DFT results

Task: estimate the DD-PBE0 on HSE06 geometries result for the La–W complex (La<sub>Zr</sub>–W<sub>Hf</sub>) in ordered Hf<sub>0.5</sub>Zr<sub>0.5</sub>O<sub>2</sub> (Pc, #7) (polar orthorhombic phase, Hf and Zr in alternate (001) planes, charge -3, spin 1, about C1 symmetry, nucleus: O with 1 Hf at 2.02 Å, 1 W at 2.10 Å and 1 La at 2.40 Å, 2.1 Å from the atom with the most spin) (remark: the sign means little, as η is near 1).
Answer: e²qQ/h for ¹⁷O -2.29 MHz

Task: estimate the r2SCAN on HSE06 geometries result for the Ca–F complex (Ca<sub>Al</sub>–F<sub>O</sub>) in α-aluminum oxide (charge +2, spin 1, about C1 symmetry, nucleus: O with 4 Al at 1.88 to 2.13 Å and 1 O at 2.14 Å, 7.11 Å from the atom with the most spin).
Answer: e²qQ/h for ¹⁷O -7.26 MHz and N↑ − N↓ in the atom's Voronoi cell 0.432 electrons

Q: What does r2SCAN on HSE06 geometries give for the Mg–Si complex (Mg<sub>Hf</sub>–Si<sub>Hf</sub>) in hafnia (Pca2<sub>1</sub>, #29) (charge -3, spin 1/2, about C1 symmetry, nucleus: O with 3 Hf at 2.07 to 2.14 Å, 2.72 Å from the atom with the most spin) (remark: the electron may be partly the host's own)?
A: The e²qQ/h for ¹⁷O is -1.39 MHz and the N↑ − N↓ in the atom's Voronoi cell is 0.043 electrons.

Task: estimate the r2SCAN on HSE06 geometries result for the Hf–N complex (Hf<sub>Zr</sub>–N<sub>O</sub>) in monoclinic zirconium dioxide (charge +2, spin 1/2, on the O site with 3 Zr at a mean 2.09 Å, about C1 symmetry, nucleus: O with 1 Hf at 2.13 Å and 3 Zr at 2.14 to 2.29 Å, 2.61 Å from the atom with the most spin).
Answer: e²qQ/h for ¹⁷O -0.89 MHz and N↑ − N↓ in the atom's Voronoi cell 0.012 electrons

Task: estimate the HSE06 hybrid DFT result for the F–Fe complex (F<sub>O</sub>–Fe<sub>Ga</sub>) in monoclinic gallium(III) oxide (charge 0, spin 2, on the O site with 3 Ga at a mean 1.91 Å and the Ga site with 6 O at a mean 2.00 Å, about C1 symmetry, nucleus: O with 3 Ga at 1.84 to 2.03 Å and 1 Fe at 2.13 Å, 2.13 Å from the atom with the most spin) (remark: the sign means little, as η is near 1).
Answer: e²qQ/h for ¹⁷O 3.16 MHz and quadrupolar asymmetry parameter η<sub>Q</sub> 0.97